formula, space group, system, method, calculated band gap [eV]
NbCo3NiAg, #160, -, hybrid DFT (HSE06), 0.0
NiAgSe3, #12, -, DFT-PBEsol, 0.0
ZrNbSn2Te7Se, Pm, -, BEEF-vdW, 0.0
Zr3SSe5, #8, -, rev-vdW-DF2, 0.2
PdAuAgIn (100), #119, 4.2 Å thick film, hybrid DFT (HSE06), 0.0
Zr3Fe2Ir (110), #123, 4.5 Å thick film, DFT (LDA), 0.0
LaPd2Ga, P63/mmc, -, r2SCAN+SOC, 0.0
CoSi, P21/c, -, hybrid DFT (HSE06), 0.0